We ran hybrid DFT (HSE06) on monoclinic BaSnS3 (P21/c) and found that its HSE06 conduction-band complexity factor is 2.5, its HSE06 electron effective mass along the lightest direction is 0.45 m_e, its m_e* (HSE06, heaviest direction) is 2.39 m_e, its smallest HSE06 direct gap between the first and second conduction bands near the band edge is 0.00 eV, its assured HSE06 conduction-band complexity factor is 2.5 and its assured DOS mass m_d* for electrons from HSE06 is 1.69 m_e.
We ran r²SCAN+rVV10 with HSE06 band edges on a hexagonal Nb2AlC (10-10) contact on orthorhombic AlInN2 (010) [wurtzite (10-10)] (remark: this method failed a lab check: a barrier's change between two metals on one substrate) and found that its electron Schottky barrier is 0.636 eV and its hole Schottky barrier is 1.88 eV.